ordered Hf0.5Ti0.5N (R-3m, #166) / the RPA on formation and cohesion (on r²SCAN's orbitals) (remark: from hcp Ti) / formation energy by the RPA -1.76 eV per atom